DFT results

Calculations on an In atom (bonded to 6 O at 2.09 to 2.49 Å) in low-density amorphous structure of InGaZnO₄ at 5.53 grams per cubic centimetre (pristine structure from quench run 1) with r2SCAN (remark: such values missed their lab check, which had only other elements; a learned potential made the glass) yield a quadrupole coupling C_Q of ¹¹⁵In of -240 MHz and a field-gradient asymmetry η of 0.78.